Computed values

| Formula | Theory | Remark | 0 K thermochemical threshold energy [eV] |
|---|---|---|---|
| gas-phase dissociative electron attachment e⁻ + Nb(NtBu)H3 → Nb(NtBu)H2⁻ + H | PBE0-D3(BJ)//ωB97X-D3(BJ) | not checked against measurements | 1.85 |
| gas-phase dissociative ionization e⁻ + Ta(NEt2)2 → Ta(NEt2) + NEt2⁺ (rearranged) + 2 e⁻ | ωB97M-V//ωB97X-D3(BJ) | not checked against measurements | 9.02 |
| process e⁻ + V(OH)₃ → V(OH)₂ + OH⁻ (dissociative attachment, gas phase) | r2SCAN-D4//ωB97X-D3(BJ) | not checked against measurements | 2.44 |
| gas-phase DEA reaction InH₃(C₂H₄) + e⁻ → InH₂(C₂H₄)⁻ + H | r2SCAN-D4//ωB97X-D3(BJ) | not checked against measurements | 1.85 |